DFT results

crystal & space group & system & method & remark & result \\
\hline
formation of cyclo[CCHCHCHCH]* and H* from a chemisorbed Cp ligand on Ni(111) & - & - & harmonic transition-state theory on r2SCAN+rVV10//rev-vdW-DF2 & the same calculation in rev-vdW-DF2 missed its lab check on barriers & base-10 logarithm of the forward reaction rate constant in s⁻¹ at 200 °C 1.6; base-10 logarithm of the forward reaction rate constant in s⁻¹ at 300 °C 3.7; base-10 logarithm of the forward reaction rate constant in s⁻¹ at 400 °C 5.1; log10(k_rev/s⁻¹) at 300 °C, per site at unit coverages 8.8 \\
amorphous indium gallium zinc oxide with an atomic ratio of In:Ga:Zn = 1:3:2 & - & Ga atom (neighbours O at 1.84, 1.84 and 1.84 Å; H at 1.64 Å; nearest metal Zn at 2.97 Å; 1.64 Å from the defect) at an O vacancy holding two H (charge 0; as two H on metals; the missing O was bonded to 2 In, 1 Ga and 1 Zn; nearest metals In at 1.6 Å, Ga at 1.8 Å, Zn at 2.7 Å, In at 3.3 Å and Ga at 3.8 Å) & r2SCAN meta-GGA & such values missed their lab check; a learned potential made the glass; the structure isn't a minimum in HSE06; includes a lasting rearrangement of the glass & NQCC C_Q for Ga-71 12.6 MHz; quadrupole asymmetry parameter η 0.31 \\
H_i point defect near the interface of a-Al2O3 on a-In3GaZn2O8 & - & 0.5 Å into the amorphous In3GaZn2O8 from interface 1, bonded to 1 O at charge +1, bonded to 1 Ga + 1 Zn at charge -1 & TASK & one site in one model; one charge is only metastable; the same calculation in HSE06 missed its lab check & Fermi level above the amorphous In3GaZn2O8 VBM at which charge states +1 and 0 have equal formation energy 5.02 eV; Fermi level above the amorphous In3GaZn2O8 VBM at which charge states +1 and -1 have equal formation energy 3.04 eV \\
(0001) face of beta-Si3N4 bearing 6.0 NH2 and 6.0 NH species per square nanometre & - & C atom (in C4H10AlO; bonded to 3 H and C; one of 2 alike) of the adsorbed product of the step N-H* + AlMe2(OiPr) → N-AlMe(OiPr)* + CH4, coverage 0.67 per nm² & r2SCAN ΔSCF on r2SCAN+rVV10 geometries & not checked against measurements; the product may have lower forms & C 1s CLS (zero at C attached to 3 H and C in gas-phase Me2AlOiPr) -1.58 eV; initial-state part of the C 1s shift (relative to C bonded to 3 H and C in gaseous AlMe2(OiPr)) -0.48 eV; final-state (screening) part of the C 1s shift (relative to C bonded to 3 H and C in gaseous AlMe2(OiPr)) -1.10 eV \\
monoclinic (P21/c) ZrO2 with Dy on 12.5% of the cation sites and compensating vacancies on 3.12% of the O sites & - & stress-free, one quasi-random Zr28Dy4O62 cell & HSE06 on r2SCAN+rVV10 geometries & not checked against measurements; a more distorted form of the stress-free polar phase is lower & energy relative to the polar orthorhombic Pca2_1 phase -51.9 meV per formula unit \\
methylated amorphous SiO2 (a model of SiOCH), with 2.8 Si-CH3 and 1.4 OH per nm² & - & bis(ethylcyclopentadienyl)ruthenium adsorbed on a full inhibitor layer of bis(dimethylamino)dimethylsilane (bound by SiMe2(NMe2)2 + H* → SiC4H12N* + C2H7N; 0.7 per nm²), 1.45 nm² cell & transition-state theory on optB88-vdW//r2SCAN+rVV10 & not checked against measurements; one patch of a glass that a learned potential made; the slab may have a lower form; with estimated vibrations & activation energy for molecular desorption from the Arrhenius equation at 250 °C 0.91 eV; lg(k_des/s⁻¹), molecular desorption, T = 150 °C 7.3; lg(k_des/s⁻¹), molecular desorption, T = 250 °C 9.4; lg(k_des/s⁻¹), molecular desorption, T = 350 °C 10.8 \\
gas-phase dissociative ionization e⁻ + Ga(OMe) → Ga⁺ + OCH3 + 2 e⁻ & - & - & r2SCAN-D4//ωB97X-D3(BJ) & not checked against measurements & 0 K thermochemical threshold energy 10.11 eV \\
gas-phase reaction Mo(MeCp)(CO)(NO) + Si(OH)2(OSiH3)2 → MoH(OSi(OH)(OSiH3)2)(MeCp)(CO)(NO) & - & second reactant: a molecular model of a geminal silanol; surface modeled: silica & transition-state theory with Eckart tunneling on PBE0-D3(BJ)//ωB97X-D3(BJ) & not checked against measurements; overstated, as the saddle lies below the reactants & log10(k∞/cm³ molecule⁻¹ s⁻¹) at 100 °C -12.3; log10(k∞/cm³ molecule⁻¹ s⁻¹) at 200 °C -13.4; log10(k∞/cm³ molecule⁻¹ s⁻¹) at 300 °C -14.1; log10(k∞/cm³ molecule⁻¹ s⁻¹) at 400 °C -14.6 \\
decomposition step of surface-bound cyclic C(CH2CH3)CH2CH2CH2CH to cyclic C(CH2CH3)CH2CH2CHCH plus adsorbed H on Ir(211) & - & - & optB88-vdW//rev-vdW-DF2 & not checked against measurements & ΔE_rxn (species adsorbed separately) -0.61 eV \\
sublimation Cu4(C3H9O3P)4(O2CCF3)4(s) → Cu4(C3H9O3P)4(O2CCF3)4(g) (C3H9O3P has SMILES COP(OC)OC) & - & molecular crystal, space group P-1, 2 formula units per primitive cell, an ordered model of a disordered crystal & rev-vdW-DF2 & this method missed its lab check on differences between like compounds & vibrational zero-point energy of the vapour relative to the solid -8.3 kJ mol⁻¹ \\
RuClBr2⁺ formation from gas-phase RuClBr3 (e⁻ + RuClBr3 → RuClBr2⁺ + Br + 2e⁻) & - & - & PBE0-D3(BJ)//ωB97X-D3(BJ) & not checked against measurements; a ground state's spin is unsure & 0 K thermochemical threshold energy 11.18 eV \\
heavily doped InGaZnO4 (R3m) in which 1.4×10²¹ antimony atoms per cm³ replace 11.1% of the zinc atoms & - & crystal with Ga and Zn in separate layers, periodic array of neutral dopants, at the undoped r2SCAN lattice, no spin-orbit coupling & TASK on r2SCAN geometries & not checked against measurements & mean energy of the Sb p level in the conduction band (above the valence band edge) 5.68 eV; bottom of the Sb p level in the conduction band (above the valence band edge) 5.11 eV; top of the Sb p level in the conduction band (above the valence band edge) 6.45 eV; filling of the Sb p level in the conduction band 0.0 %; share on Sb of the Sb p level in the conduction band 33 % \\
isolated neutral Re–Hg atom pair & - & lowest electronic state found & scalar-relativistic r2SCAN & - & highest occupied orbital eigenvalue εH at 2.8 Å -4.41 eV \\
t-phase Hf0.5Zr0.5O2 (space group P42/nmc) with 6.25 cation% Lu and 6.25 cation% Ta & - & stress-free, one quasi-random Hf14Zr14Lu2Ta2O64 cell & r2SCAN meta-GGA & not checked against measurements & average high-frequency dielectric constant ε∞ 4.89 \\
non-crystalline In-Zn oxide of metal composition In:Zn = 1:2 & - & O atom (bonded to 3 Zn; 3.77 Å from the defect) at interstitial H (charge -1; as a hydroxyl; nearest metals Zn at 2.5 Å, Zn at 2.5 Å, In at 2.5 Å, Zn at 2.6 Å and Zn at 2.8 Å) & r2SCAN meta-GGA & not checked against measurements; a learned potential made the glass; metals trap two of the electrons, and in HSE06 such forms are almost never as stable as charge +1; without the cell's charged background, about 0.2 eV higher per unit of positive charge; with the core hole its sign may differ & O 1s binding energy shift in the initial-state approximation, relative to the O mean in the pristine film -0.09 eV; change in the atom's initial-state O 1s binding energy on introducing the defect 0.19 eV \\
rearranged form of fluorinated wurtzite ZnO(10-10), with F, after replacing 1.5 O per nm² by 2 F each & - & removal of one surface atom as ZnF2(g), 1.34 nm² cell & RPBE//r2SCAN+rVV10 & not checked against measurements; a rebuilt layer, which a real surface needn't reach; an upper bound & removal energy at the easiest site found, with any ligands taken from the surface 1.75 eV \\
monoclinic hafnium oxide & No. 14 & nearest-neighbor F_O–V_O pair, on the O site with 4 Hf neighbours at a mean 2.20 Å and the O site with 3 Hf neighbours at a mean 2.08 Å, net spin 1 μB at charge +2 and 0 μB at charge +1, in a metastable form at charge +2 & r2SCAN meta-GGA & the pair isn't bound at some charges; the host also self-traps holes; such barriers missed their lab check, and real ones can be far lower & classical hole-capture energy barrier from the crossing of the configuration-coordinate curves, initial charge +1 0.88 eV; Marcus hole-capture barrier, q = +1 0.81 eV \\
isolated neutral V–Rb atom pair & - & lowest electronic state found, head-on collision, by centre-of-mass energy & scalar-relativistic LDA & not checked against measurements & r_min at 1000 eV 0.564 Å; r_min at 3000 eV 0.3893 Å \\
indium arsenide (InAs) & No. 216 & cleavage along the (110) plane, cut between atomic planes 2.16 Å apart, with In and As outermost on both sides & r2SCAN+rVV10 on r2SCAN geometries & not checked against measurements & relaxed cleavage energy (sum over both faces, 1×1 cell) 1.377 J m-2; rigid W_sep (both faces together, unrelaxed) 2.18 J m-2; σ_max of the rigid traction–separation curve (estimated at the r²SCAN peak position) 13.0 GPa \\
TiSi & Pnma & C migration by the interstitial mechanism & r2SCAN+rVV10 on rescaled r2SCAN geometries & not checked against measurements; reaching this path from the most stable site may cost more & Em along [010] (no ZPE) 1.52 eV; ZPE-corrected migration barrier in the [010] direction (ZPE from r2SCAN) 1.50 eV \\
gaseous MoCp(OMe) & - & name: (cyclopentadienyl)(methoxo)molybdenum & ωB97M-V without VV10//ωB97X-D3(BJ) & - & dipole moment 0.34 D \\
gaseous YF3 & - & name: yttrium trifluoride & ωB97M-V without VV10//ωB97X-D3(BJ) & - & dipole moment 0.00 D \\
dual cation-doped m-HfO2 (P21/c) with Al on 12.5% and Ge on 6.25% of cation sites and charge-compensating vacancies on 3.12% of O sites & - & stress-free, one quasi-random Hf26Al4Ge2O62 cell & r2SCAN+rVV10 & - & ECN of O 3.1; average bond length of O 2.054 Å \\
bare W(110) surface & - & reaction [C2H3N3]* + Mo(CO)6 → [C2H3N3]Mo(CO)5* + CO at a full inhibitor layer of 1,2,4-triazole (bound by triazole → C2H3N3*; 2.7 per nm²), 1.48 nm² cell & optB88-vdW//r2SCAN+rVV10 & not checked against measurements & reaction energy with the products still adsorbed, referenced to the separated reactants -1.75 eV; overall energy change of reaction from isolated reactants to isolated products -0.17 eV \\
gas-phase dissociative electron attachment e⁻ + ZnMe2(NCMe) → ZnMe(NCMe)⁻ (as loosely held pieces) + CH3 & - & NCMe: acetonitrile & r2SCAN-D4//ωB97X-D3(BJ) & not checked against measurements & 0 K thermochemical threshold energy 1.94 eV \\
antipolar orthorhombic (Pbca) ZrO2 with Si on 12.5% of the cation sites, with the dopants clustered on neighbouring sites & - & stress-free, Zr28Si4O64 cell & DFT-LDA & not checked against measurements & smallest pseudocubic lattice constant 4.957 Å; pseudocubic lattice parameter bpc, with apc ≤ bpc ≤ cpc 4.994 Å; largest pseudocubic lattice parameter 5.161 Å \\
wurtzite GaN co-doped with Zn on 4.17% of cation sites and O on 4.17% of anion sites & - & stress-free, one quasi-random Ga46Zn2N46O2 cell & HSE06 on r2SCAN+rVV10 geometries & this method missed its lab check & calculated energy gap (counting any defect levels) 3.1 eV \\
amorphous Al2O3 with 7.2 OH/nm² & - & reaction [C4H10O3P]* + Ru(tmm)(CO)3 → [C4H10O3P]Ru(tmm)(CO)2* + CO (Ru(tmm)(CO)3 = tricarbonyl(trimethylenemethane)ruthenium) at a full inhibitor layer of butylphosphonic acid (bound by BuPO3H2 + OH* → PC4H10O3* + H2O; 5.4 per nm²), 1.11 nm² cell, gas at 10 Pa & transition-state theory on HSE06-D3(BJ)//r2SCAN+rVV10 & not checked against measurements; from a constrained structure, not a true saddle; one patch of a glass that a learned potential made; the reference layer relaxed to a lower form; the slab has a lower form; with estimated vibrations & Ea(from adsorbed state, 250 °C) in the Arrhenius rate law 3.87 eV; log10 k_fwd (k_fwd in s⁻¹, adsorbed reactant) at 250 °C -25.4; log10 of the probability of reaction per gas-surface collision at 250 °C -38.9 \\
(31-44) twin boundary in WC-type WC & - & - & r2SCAN meta-GGA & - & shortest C–C interatomic distance 1.58 Å; nearest-neighbor C-W distance (shortest) 2.11 Å; shortest W–W interatomic distance 2.56 Å \\
AlN, layered hexagonal, buckling suppressed by constraint, cation-site dopants Zn (4.17%) and V (2.08%) & - & stress-free, one quasi-random Al45Zn2VN48 cell & r2SCAN meta-GGA & not checked against measurements & a lattice parameter 3.297 Å; c lattice parameter 4.173 Å \\
B4-type AlN with 8.33% of its cation sites occupied by Y, columnar dopant ordering along the c axis & - & stress-free, Al44Y4N48 cell & HSE06 hybrid DFT & - & vL along c at constant D 10.38 km s⁻¹ \\
N2H4/a-InGaZnO4 with 6.9 surface OH groups per nm² & - & coverage 0.86 per nm², intact & RPBE-D3//r2SCAN+rVV10 & not checked against measurements; one small patch, and a learned potential made the glass; the surface is metastable, as it has a lower form & adsorption energy E_ads (negative = exothermic) -1.20 eV \\